amorphous InGaZnO4 of low density (4.75 g/cm³), Zn atom (bonded to 3 O at 1.84 to 1.91 Å), defect-free, quenched sample 3 by HSE06 on r2SCAN geometries (remark: such values missed their lab check; a learned potential made the glass) -> ⁶⁷Zn quadrupole coupling C_Q (eQV_zz/h) 52.4 MHz
polar orthorhombic (Pca21) HfO2, (101) film at +2% biaxial strain, single domain, axis 1 the long one and 3 along the polarization as counted from fluorite by DFT (LDA) (remark: not checked against measurements) -> piezoelectric tensor element e33 -1.41 C/m², piezoelectric tensor element e31 -1.74 C/m², piezoelectric tensor element e32 -1.32 C/m², piezoelectric tensor element e15 -0.23 C/m², piezoelectric tensor element e24 0.77 C/m²
amorphous In-Ga-Zn oxide (In:Ga:Zn = 1:1:2), Zn atom (bonded to 4 O; 3.64 Å from the defect) at an O vacancy holding one H (charge +1; as H on metal; the missing O was bonded to 2 Ga and 1 Zn; nearest metals Ga at 1.7 Å, Ga at 1.9 Å, Zn at 2.0 Å, In at 3.2 Å and Zn at 3.4 Å) by DFT (r2SCAN) (remark: such values missed their lab check; a learned potential made the glass) -> ⁶⁷Zn quadrupole coupling C_Q (eQV_zz/h) 12.3 MHz, η (EFG) 0.82
reaction P2* → 2 P* on Si-terminated CoSi2(111) by rev-vdW-DF2 (remark: not checked against measurements) -> reaction energy at infinite separation of the adsorbed species 0.27 eV
LaIr4B4 (P42/n), r2SCAN structure by DFT (r2SCAN) -> mean Fermi velocity v_F 3.68 ×10⁵ m/s
bare α-quartz SiO2(0001), closed by siloxane bridges, etch step (*O)4Si + HF(g) + H2O(g) → (*O)3SiF + *OH + H2O(g) (HF breaking the Si-O back bond, with H2O as the proton's relay), 1.44 nm² slab model by r2SCAN+rVV10 -> ZPE contribution to E_coads of both molecules before reaction 0.17 eV
clean TiN(100) surface, surface Ti atom (bonded to H and 5 N; 0.1 Å below the adsorbate-free surface's top heavy atom; one of 2 alike) beside intact adsorbed Si2H6, adsorbed at an areal density of 0.86/nm² by r2SCAN+rVV10 -> bond distance R(Ti–H) 1.95 Å, shortest Ti–N bond 2.03 Å, largest bonded Ti–N distance 2.22 Å
Al-terminated CsCl-type RuAl(100) with one adsorbed N atom per cell, 142 Å² surface cell by r2SCAN + Boltzmann transport (remark: this method missed its lab check on pure metals; a wider cell would probably scatter more) -> non-specularity 1 − p of electron scattering (0 if specular) 0.199, surface-scattering contribution to the resistivity–thickness product per surface, thick-film limit 1.66 μΩ cm nm, diffuse scattering cross-section per defect, σ_diff 26.4 Å², ρt (defective) − ρt (clean), scaled to an areal defect density of 1 nm⁻² 2.20 μΩ cm nm
bare Mo(110), Cl atom (bonded to 3 Mo of the surface) of reacted AlMe2Cl (split into C2H6Al (on Mo) and Cl (on Mo)), coverage 0.89 per nm² by PBEsol ΔSCF on r2SCAN+rVV10 geometries (remark: not checked against measurements; other products may be lower) -> core-level Cl 2p3/2 binding-energy shift (relative to Cl bonded to Al in gaseous AlMe2Cl, after adding the adsorbate-free surface's work function) -1.12 eV
C (Fd-3m), migration of the Mn interstitial, path: the lowest for long-range travel, charge 0 by hybrid DFT (HSE06) (remark: a change of spin could lower the barrier; the same calculation in r2SCAN missed its lab check) -> activation volume for migration (positive when the barrier increases with pressure) 1.6 Å^3, rate of change of the diffusion barrier with equibiaxial tensile strain in the (001) plane -84 meV/%, min. dE_m/dε over orientations (uniaxial stress ∥ [110], tensile ε > 0) -212 meV/%, upper limit over orientations of the slope of hopping barrier versus tensile strain, uniaxial loading along [110] 128 meV/%
Si(001)-(2×1) with all other surface sites capped by H, reaction SiH2(g) → SiH2* (addition to dangling bonds; the Si atom bridges the two sites) at the two atoms of one dimer (bare Ge and bare Ge), lateral cell area of 2.36 nm² by rev-vdW-DF2//r2SCAN+rVV10 (remark: not checked against measurements; a structure isn't fully relaxed; other bonds change too; the product isn't quite the equation's) -> reaction energy from separated reactants to product -2.23 eV
β-Si3N4 (P63/m), interstitial Au, charge -2, spin 1/2, about Cs symmetry, nucleus: Si with 4 N at 1.74 to 1.79 Å, 2.92 Å from the atom with the most spin by DD-PBE0 on HSE06 geometries (remark: this charge is never the stable one; the isotropic part lacks core polarization) -> isotropic hyperfine constant a(²⁹Si) -10.3 MHz, anisotropic part b of the silicon-29 hyperfine interaction (where A∥ = a + 2b) -0.69 MHz